{"compound": "monoclinic InGeTe3", "space_group": "P2_1/m", "system": "(010) surface, 6.4 Å film", "method": "WC", "remark": "doubtful", "density of states within about 0.2 eV of the Fermi level [states/eV per atom]": 0.604}
{"compound": "orthorhombic ZrTi2WN2", "space_group": "Amm2", "method": "DFT-PBEsol", "density of states within about 0.2 eV of the Fermi level [states/eV per atom]": 0.552}
{"compound": "tetragonal SrPdMnGe2", "space_group": "I-4m2", "system": "(100) surface, 4.3 Å film", "method": "hybrid DFT (HSE06)", "density of states within about 0.2 eV of the Fermi level [states/eV per atom]": 0.385, "spin polarisation near the Fermi level [%]": 5.85, "largest spin moment on one atom [μB]": 4.211}
{"compound": "monoclinic Sc5S6", "space_group": "C2/m", "system": "(010) surface, 5.4 Å film", "method": "hybrid DFT (HSE06)", "density of states within about 0.2 eV of the Fermi level [states/eV per atom]": 0.299}
{"compound": "trigonal MnHfSb2", "space_group": "P-3m1", "system": "(10-10) surface, 13.7 Å film", "method": "HSE12", "density of states within about 0.2 eV of the Fermi level [states/eV per atom]": 0.258, "spin polarisation near the Fermi level [%]": 10.37, "largest spin moment on one atom [μB]": 4.359}
{"compound": "tetragonal SrCa2Au3", "space_group": "P4/mmm", "method": "rev-vdW-DF2", "density of states within about 0.2 eV of the Fermi level [states/eV per atom]": 0.680}
{"compound": "trigonal TiMo3Ga2C2", "space_group": "P3m1", "system": "(11-20) surface, 4.5 Å film", "method": "r2SCAN+D3(BJ)-ATM", "density of states within about 0.2 eV of the Fermi level [states/eV per atom]": 0.580}
{"compound": "rhombohedral BaIrNiCu", "space_group": "R3m", "system": "(11-20) surface, 4.2 Å film", "method": "DFT-PBEsol", "density of states within about 0.2 eV of the Fermi level [states/eV per atom]": 1.058, "spin polarisation near the Fermi level [%]": -51.04, "largest spin moment on one atom [μB]": 0.384}
{"compound": "YAuIn", "space_group": "P-62m", "method": "DFT (LDA)", "remark": "doubtful", "density of states within about 0.2 eV of the Fermi level [states/eV per atom]": 0.373}
{"compound": "Ba2Au2SnAs", "space_group": "P-6m2", "system": "(11-20) surface, 4.6 Å film", "method": "DFT (r2SCAN)", "density of states within about 0.2 eV of the Fermi level [states/eV per atom]": 0.585}
{"compound": "monoclinic Ca3Pt4Si2", "space_group": "C2/m", "system": "(010) surface, 8.5 Å film", "method": "DFT-PBEsol", "density of states within about 0.2 eV of the Fermi level [states/eV per atom]": 0.504}
{"compound": "monoclinic Nb5V", "space_group": "C2/m", "system": "(100) surface, 4.8 Å film", "method": "DFT-PBEsol", "density of states within about 0.2 eV of the Fermi level [states/eV per atom]": 0.770}